Simulation summary

Ge(100)-(2×1) with 0.5 ML OH and 0.5 ML H (one of each on every dimer, OH all on one side of the row), band of the bend of OH bonded to Ge (3 modes per cell) at the reacting site before the step O-H* + MoO2Cl2 → O-MoO2Cl* + HCl, supercell cross-section 1.3 nm²; PBEsol (remark: not checked against measurements); IR intensity per cell with the field normal to the surface: 100 km/mol
gaseous MnI(CO)4⁺, sextet, cation of: tetracarbonyliodomanganese; B2GP-PLYP-D3(BJ)//ωB97X-D3(BJ) (remark: a ground state's spin is unsure); quartet-state electronic energy with respect to the sextet state: 0.46 eV
peroxide defect formed by hole self-trapping (charge state +2) in a-InGaZnO4, in the few-Å vicinity of a VBM O atom, initially threefold coordinated (Ga 1.79 Å, Zn 1.90 Å, Zn 2.05 Å), electron chemical potential at the CBM, w.r.t. the pristine film; HSE06 (remark: a learned potential made the glass; not checked against measurements, and a related check on crystals missed; one site in one model); E^f (q = +2): 3.20 eV
orthorhombic Si2ON2 (space group Cmc21), manganese on the silicon site; r²SCAN with HSE06 band edges (remark: this method missed its lab check on levels); ZPL position for electron capture by a center of charge 0: 3.94 eV; reorganization energy for electron capture by the q = 0 defect: 0.92 eV; mean phonon energy of the q → q − 1 electron-capture transition with q = 0: 104 meV; S (Huang–Rhys, lower bound) for e⁻ capture at q = 0: 8.9; classical energy barrier to non-radiative electron capture by the defect in charge state 0: 2.47 eV; spectral width of the emission at room temperature (e⁻ capture, initial q = 0): 0.74 eV